gaseous BMe2, name: dimethylboron by binary-encounter-Bethe (BEB) theory on G0W0 levels//ωB97X-D3(BJ) (remark: not checked against measurements) => total ionisation cross section σ_ion for 8 eV electrons 0.0772 Å², total ionisation cross section σ_ion for 10 eV electrons 0.389 Å², total ionisation cross section σ_ion for 12 eV electrons 0.660 Å², total ionisation cross section σ_ion for 15 eV electrons 1.36 Å², total ionisation cross section σ_ion for 20 eV electrons 3.45 Å², total ionisation cross section σ_ion for 30 eV electrons 6.30 Å²
gaseous MoO(Me-amd), name: (N,N'-dimethylacetamidinato)oxomolybdenum by binary-encounter-Bethe (BEB) theory on G0W0 levels//ωB97X-D3(BJ) (remark: not checked against measurements) => total ionisation cross section σ_ion for 8 eV electrons 0.247 Å², total ionisation cross section σ_ion for 10 eV electrons 1.03 Å², total ionisation cross section σ_ion for 12 eV electrons 2.13 Å², total ionisation cross section σ_ion for 15 eV electrons 4.48 Å², total ionisation cross section σ_ion for 20 eV electrons 9.24 Å², total ionisation cross section σ_ion for 30 eV electrons 16.0 Å²
gaseous NbO(NH2), name: amidooxoniobium by binary-encounter-Bethe (BEB) theory on G0W0 levels//ωB97X-D3(BJ) (remark: not checked against measurements) => total ionisation cross section σ_ion for 8 eV electrons 0.188 Å², total ionisation cross section σ_ion for 10 eV electrons 0.739 Å², total ionisation cross section σ_ion for 12 eV electrons 1.45 Å², total ionisation cross section σ_ion for 15 eV electrons 2.95 Å², total ionisation cross section σ_ion for 20 eV electrons 5.15 Å², total ionisation cross section σ_ion for 30 eV electrons 7.83 Å²
gaseous Pd(MeCp)(allyl), name: (allyl)(methylcyclopentadienyl)palladium by binary-encounter-Bethe (BEB) theory on G0W0 levels//ωB97X-D3(BJ) (remark: not checked against measurements) => total ionisation cross section σ_ion for 8 eV electrons 0.255 Å², total ionisation cross section σ_ion for 10 eV electrons 1.41 Å², total ionisation cross section σ_ion for 12 eV electrons 3.12 Å², total ionisation cross section σ_ion for 15 eV electrons 6.67 Å², total ionisation cross section σ_ion for 20 eV electrons 13.2 Å², total ionisation cross section σ_ion for 30 eV electrons 22.4 Å²
gaseous MoCp2F, name: bis(cyclopentadienyl)fluoromolybdenum by binary-encounter-Bethe (BEB) theory on G0W0 levels//ωB97X-D3(BJ) (remark: not checked against measurements) => total ionisation cross section σ_ion for 8 eV electrons 0.729 Å², total ionisation cross section σ_ion for 10 eV electrons 1.83 Å², total ionisation cross section σ_ion for 12 eV electrons 3.61 Å², total ionisation cross section σ_ion for 15 eV electrons 7.06 Å², total ionisation cross section σ_ion for 20 eV electrons 13.6 Å², total ionisation cross section σ_ion for 30 eV electrons 22.9 Å²
gaseous SrBr, name: strontium monobromide by binary-encounter-Bethe (BEB) theory on G0W0 levels//ωB97X-D3(BJ) (remark: not checked against measurements) => total ionisation cross section σ_ion for 8 eV electrons 1.39 Å², total ionisation cross section σ_ion for 10 eV electrons 2.47 Å², total ionisation cross section σ_ion for 12 eV electrons 4.21 Å², total ionisation cross section σ_ion for 15 eV electrons 6.31 Å², total ionisation cross section σ_ion for 20 eV electrons 8.44 Å², total ionisation cross section σ_ion for 30 eV electrons 10.2 Å²
gaseous Ru(C6H6)(cod), name: (benzene)(1,5-cyclooctadiene)ruthenium by binary-encounter-Bethe (BEB) theory on Hartree-Fock orbitals with an ωB97M-V threshold (remark: not checked against measurements) => total ionisation cross section σ_ion for 8 eV electrons 0.475 Å², total ionisation cross section σ_ion for 10 eV electrons 1.74 Å², total ionisation cross section σ_ion for 12 eV electrons 3.78 Å²
gaseous ScCl2, name: scandium dichloride by binary-encounter-Bethe (BEB) theory on G0W0 levels//ωB97X-D3(BJ) (remark: not checked against measurements) => total ionisation cross section σ_ion for 8 eV electrons 0.0387 Å², total ionisation cross section σ_ion for 10 eV electrons 0.180 Å², total ionisation cross section σ_ion for 12 eV electrons 0.565 Å², total ionisation cross section σ_ion for 15 eV electrons 2.61 Å², total ionisation cross section σ_ion for 20 eV electrons 5.43 Å², total ionisation cross section σ_ion for 30 eV electrons 8.74 Å²
gaseous AlH(tBu), name: (tert-butyl)hydridoaluminium by binary-encounter-Bethe (BEB) theory on G0W0 levels//ωB97X-D3(BJ) (remark: not checked against measurements) => total ionisation cross section σ_ion for 8 eV electrons 0.117 Å², total ionisation cross section σ_ion for 10 eV electrons 0.629 Å², total ionisation cross section σ_ion for 12 eV electrons 1.36 Å², total ionisation cross section σ_ion for 15 eV electrons 3.28 Å², total ionisation cross section σ_ion for 20 eV electrons 7.18 Å², total ionisation cross section σ_ion for 30 eV electrons 12.3 Å²
gaseous Co(NMe2)2, name: bis(dimethylamido)cobalt by binary-encounter-Bethe (BEB) theory on G0W0 levels//ωB97X-D3(BJ) (remark: not checked against measurements) => total ionisation cross section σ_ion for 8 eV electrons 0.122 Å², total ionisation cross section σ_ion for 10 eV electrons 0.817 Å², total ionisation cross section σ_ion for 12 eV electrons 1.77 Å², total ionisation cross section σ_ion for 15 eV electrons 3.83 Å², total ionisation cross section σ_ion for 20 eV electrons 8.42 Å², total ionisation cross section σ_ion for 30 eV electrons 15.0 Å²
gaseous HfCpH, name: (cyclopentadienyl)hydridohafnium by binary-encounter-Bethe (BEB) theory on G0W0 levels//ωB97X-D3(BJ) (remark: not checked against measurements; a ground state's spin is unsure; spin-contaminated; a structure keeps a stray imaginary mode) => total ionisation cross section σ_ion for 8 eV electrons 0.819 Å², total ionisation cross section σ_ion for 10 eV electrons 1.89 Å², total ionisation cross section σ_ion for 12 eV electrons 3.61 Å², total ionisation cross section σ_ion for 15 eV electrons 6.05 Å², total ionisation cross section σ_ion for 20 eV electrons 9.93 Å², total ionisation cross section σ_ion for 30 eV electrons 14.9 Å²
gaseous Fe(C6H6)(C4H6), name: (benzene)(butadiene)iron by binary-encounter-Bethe (BEB) theory on G0W0 levels//ωB97X-D3(BJ) (remark: not checked against measurements) => total ionisation cross section σ_ion for 8 eV electrons 0.473 Å², total ionisation cross section σ_ion for 10 eV electrons 1.52 Å², total ionisation cross section σ_ion for 12 eV electrons 3.01 Å², total ionisation cross section σ_ion for 15 eV electrons 6.19 Å², total ionisation cross section σ_ion for 20 eV electrons 12.3 Å², total ionisation cross section σ_ion for 30 eV electrons 21.3 Å²
gaseous MgCp, name: (cyclopentadienyl)magnesium by binary-encounter-Bethe (BEB) theory on G0W0 levels//ωB97X-D3(BJ) (remark: not checked against measurements) => total ionisation cross section σ_ion for 8 eV electrons 0.377 Å², total ionisation cross section σ_ion for 10 eV electrons 1.50 Å², total ionisation cross section σ_ion for 12 eV electrons 2.76 Å², total ionisation cross section σ_ion for 15 eV electrons 4.73 Å², total ionisation cross section σ_ion for 20 eV electrons 7.97 Å², total ionisation cross section σ_ion for 30 eV electrons 12.2 Å²
gaseous ZrCp, name: (cyclopentadienyl)zirconium by binary-encounter-Bethe (BEB) theory on Hartree-Fock orbitals with an ωB97M-V threshold (remark: not checked against measurements; a ground state's spin is unsure) => total ionisation cross section σ_ion for 8 eV electrons 2.76 Å², total ionisation cross section σ_ion for 10 eV electrons 4.60 Å², total ionisation cross section σ_ion for 12 eV electrons 6.45 Å², total ionisation cross section σ_ion for 15 eV electrons 8.60 Å², total ionisation cross section σ_ion for 20 eV electrons 11.9 Å²
gaseous Mo(N2), name: (dinitrogen)molybdenum by binary-encounter-Bethe (BEB) theory on G0W0 levels//ωB97X-D3(BJ) (remark: not checked against measurements) => total ionisation cross section σ_ion for 8 eV electrons 0.251 Å², total ionisation cross section σ_ion for 10 eV electrons 1.49 Å², total ionisation cross section σ_ion for 12 eV electrons 2.68 Å², total ionisation cross section σ_ion for 15 eV electrons 4.08 Å², total ionisation cross section σ_ion for 20 eV electrons 5.93 Å², total ionisation cross section σ_ion for 30 eV electrons 8.27 Å²
gaseous Ru(tBu-dad), name: (1,4-di-tert-butyl-1,4-diazabutadiene)ruthenium by binary-encounter-Bethe (BEB) theory on G0W0 levels//ωB97X-D3(BJ) (remark: not checked against measurements; a ground state's spin is unsure) => total ionisation cross section σ_ion for 8 eV electrons 1.50 Å², total ionisation cross section σ_ion for 10 eV electrons 3.43 Å², total ionisation cross section σ_ion for 12 eV electrons 5.53 Å², total ionisation cross section σ_ion for 15 eV electrons 10.2 Å², total ionisation cross section σ_ion for 20 eV electrons 19.4 Å², total ionisation cross section σ_ion for 30 eV electrons 31.9 Å²
gaseous Fe(acac), name: (acetylacetonato)iron by binary-encounter-Bethe (BEB) theory on G0W0 levels//ωB97X-D3(BJ) (remark: not checked against measurements; a ground state's spin is unsure) => total ionisation cross section σ_ion for 8 eV electrons 0.317 Å², total ionisation cross section σ_ion for 10 eV electrons 0.954 Å², total ionisation cross section σ_ion for 12 eV electrons 1.83 Å², total ionisation cross section σ_ion for 15 eV electrons 3.48 Å², total ionisation cross section σ_ion for 20 eV electrons 7.27 Å², total ionisation cross section σ_ion for 30 eV electrons 12.9 Å²
gaseous TiF(NH3), name: amminefluorotitanium by binary-encounter-Bethe (BEB) theory on G0W0 levels//ωB97X-D3(BJ) (remark: not checked against measurements; a ground state's spin is unsure) => total ionisation cross section σ_ion for 8 eV electrons 1.02 Å², total ionisation cross section σ_ion for 10 eV electrons 1.82 Å², total ionisation cross section σ_ion for 12 eV electrons 2.46 Å², total ionisation cross section σ_ion for 15 eV electrons 3.57 Å², total ionisation cross section σ_ion for 20 eV electrons 5.24 Å², total ionisation cross section σ_ion for 30 eV electrons 7.56 Å²
gaseous TiCl(OMe), name: chloro(methoxo)titanium by binary-encounter-Bethe (BEB) theory on G0W0 levels//ωB97X-D3(BJ) (remark: not checked against measurements) => total ionisation cross section σ_ion for 8 eV electrons 0.0487 Å², total ionisation cross section σ_ion for 10 eV electrons 0.276 Å², total ionisation cross section σ_ion for 12 eV electrons 0.794 Å², total ionisation cross section σ_ion for 15 eV electrons 2.46 Å², total ionisation cross section σ_ion for 20 eV electrons 5.19 Å², total ionisation cross section σ_ion for 30 eV electrons 8.86 Å²
gaseous YEt2(NH2), name: amidodiethylyttrium by binary-encounter-Bethe (BEB) theory on G0W0 levels//ωB97X-D3(BJ) (remark: not checked against measurements) => total ionisation cross section σ_ion for 8 eV electrons 0.0289 Å², total ionisation cross section σ_ion for 10 eV electrons 1.09 Å², total ionisation cross section σ_ion for 12 eV electrons 2.31 Å², total ionisation cross section σ_ion for 15 eV electrons 4.86 Å², total ionisation cross section σ_ion for 20 eV electrons 9.58 Å², total ionisation cross section σ_ion for 30 eV electrons 15.8 Å²
gaseous Fe(chd)(CO)3, name: tricarbonyl(1,3-cyclohexadiene)iron by binary-encounter-Bethe (BEB) theory on Hartree-Fock orbitals with an ωB97M-V threshold (remark: not checked against measurements; its ionization threshold is unsure) => total ionisation cross section σ_ion for 8 eV electrons 0.0293 Å², total ionisation cross section σ_ion for 10 eV electrons 0.494 Å², total ionisation cross section σ_ion for 12 eV electrons 1.13 Å², total ionisation cross section σ_ion for 15 eV electrons 2.60 Å², total ionisation cross section σ_ion for 20 eV electrons 6.23 Å², total ionisation cross section σ_ion for 30 eV electrons 13.4 Å²
gaseous TaMe2, name: dimethyltantalum by binary-encounter-Bethe (BEB) theory on G0W0 levels//ωB97X-D3(BJ) (remark: not checked against measurements) => total ionisation cross section σ_ion for 8 eV electrons 0.668 Å², total ionisation cross section σ_ion for 10 eV electrons 1.76 Å², total ionisation cross section σ_ion for 12 eV electrons 3.02 Å², total ionisation cross section σ_ion for 15 eV electrons 4.91 Å², total ionisation cross section σ_ion for 20 eV electrons 8.03 Å², total ionisation cross section σ_ion for 30 eV electrons 11.7 Å²
gaseous VCp(OH), name: (cyclopentadienyl)(hydroxo)vanadium by binary-encounter-Bethe (BEB) theory on Hartree-Fock orbitals with an ωB97M-V threshold (remark: not checked against measurements) => total ionisation cross section σ_ion for 8 eV electrons 0.0574 Å², total ionisation cross section σ_ion for 10 eV electrons 0.439 Å², total ionisation cross section σ_ion for 12 eV electrons 1.26 Å², total ionisation cross section σ_ion for 15 eV electrons 2.78 Å², total ionisation cross section σ_ion for 20 eV electrons 5.97 Å², total ionisation cross section σ_ion for 30 eV electrons 10.8 Å²
gaseous ZrCl(NH2), name: amidochlorozirconium by binary-encounter-Bethe (BEB) theory on G0W0 levels//ωB97X-D3(BJ) (remark: not checked against measurements; a ground state's spin is unsure) => total ionisation cross section σ_ion for 8 eV electrons 0.394 Å², total ionisation cross section σ_ion for 10 eV electrons 1.11 Å², total ionisation cross section σ_ion for 12 eV electrons 2.04 Å², total ionisation cross section σ_ion for 15 eV electrons 4.08 Å², total ionisation cross section σ_ion for 20 eV electrons 6.87 Å², total ionisation cross section σ_ion for 30 eV electrons 10.1 Å²
gaseous Rh(PMe3), name: (trimethylphosphine)rhodium by binary-encounter-Bethe (BEB) theory on G0W0 levels//ωB97X-D3(BJ) (remark: not checked against measurements) => total ionisation cross section σ_ion for 8 eV electrons 0.814 Å², total ionisation cross section σ_ion for 10 eV electrons 2.46 Å², total ionisation cross section σ_ion for 12 eV electrons 4.13 Å², total ionisation cross section σ_ion for 15 eV electrons 6.99 Å², total ionisation cross section σ_ion for 20 eV electrons 12.0 Å², total ionisation cross section σ_ion for 30 eV electrons 18.4 Å²
gaseous InH2(NiPr2), name: (diisopropylamido)dihydridoindium by binary-encounter-Bethe (BEB) theory on G0W0 levels//ωB97X-D3(BJ) (remark: not checked against measurements) => total ionisation cross section σ_ion for 8 eV electrons 0.0307 Å², total ionisation cross section σ_ion for 10 eV electrons 0.414 Å², total ionisation cross section σ_ion for 12 eV electrons 1.22 Å², total ionisation cross section σ_ion for 15 eV electrons 3.87 Å², total ionisation cross section σ_ion for 20 eV electrons 9.61 Å², total ionisation cross section σ_ion for 30 eV electrons 17.7 Å²
gaseous Zr(OMe)3, name: trimethoxozirconium by binary-encounter-Bethe (BEB) theory on G0W0 levels//ωB97X-D3(BJ) (remark: not checked against measurements) => total ionisation cross section σ_ion for 8 eV electrons 0.472 Å², total ionisation cross section σ_ion for 10 eV electrons 0.906 Å², total ionisation cross section σ_ion for 12 eV electrons 1.97 Å², total ionisation cross section σ_ion for 15 eV electrons 3.87 Å², total ionisation cross section σ_ion for 20 eV electrons 8.08 Å², total ionisation cross section σ_ion for 30 eV electrons 13.9 Å²
gaseous Fe(dmbd)(CO)2, name: dicarbonyl(2,3-dimethylbutadiene)iron by binary-encounter-Bethe (BEB) theory on G0W0 levels//ωB97X-D3(BJ) (remark: not checked against measurements; a ground state's spin is unsure) => total ionisation cross section σ_ion for 8 eV electrons 0.134 Å², total ionisation cross section σ_ion for 10 eV electrons 0.853 Å², total ionisation cross section σ_ion for 12 eV electrons 1.81 Å², total ionisation cross section σ_ion for 15 eV electrons 3.85 Å², total ionisation cross section σ_ion for 20 eV electrons 9.04 Å², total ionisation cross section σ_ion for 30 eV electrons 17.2 Å²